First-principles data

trigonal AlSnSe3 (P-31m, #162) by rMS-RPBEl (remark: doubtful) → hole conductivity effective mass (directional harmonic mean) 1.114 m_0
SnGe6Si (P3m1), at 0.5 GPa by r2SCAN meta-GGA → min. optical phonon freq. at Γ (imag. as negative) 45.42 cm^-1
Sr2CaGaN3 (P4/mmm), +5.4% shear strain between [110] and [001] by SOGGA → min. optical phonon freq. at Γ (imag. as negative) 66.95 cm^-1
cubic SeF6 (Im-3m, #229), P = 8 GPa by r2SCAN+D3(BJ) (remark: without LO-TO splitting) → highest phonon wavenumber at q = 0 (without LO–TO splitting) 780 cm^-1